First-principles data

Crystal	Case	Functional	Remark	Result
unsupported 6-cation-layer Hf0.5Zr0.5O2 (101) slab cleaved from the tetragonal P42/nmc phase	indexed on a 3.6 × 3.6 × 5.2 Å cell, Hf/Zr in alternating planes, bare, 2 Ga_Hf + 1 V_O per 45 Å² cell, dopants in the middle layers	r2SCAN+rVV10	not checked against measurements; the doped film is only metastable	Ga solution energy with β-Ga2O3 as the Ga source and monoclinic HfO2 as the sink 0.909 eV per Ga; magnitude of the change in the vacuum-level step ΔE_vac due to doping 0.08 eV
unsupported (0001) nanosheet of 7 cation layers taken from the wurtzite polymorph of ZnO (P6_3mc)	2×2 cell, with 2 × (OH⁻ added on the positive face and H⁺ added on the negative face), doped with 1 Ga for Zn and 1 N for O per 36 Å² cell, dopants in the outermost cation layer at the polarization's positive face	PBEsol on r2SCAN+rVV10 geometries	not checked against measurements	solution energy (taking up β-Ga2O3 and NH3 and giving off wurtzite ZnO and H2O) 0.827 eV per Ga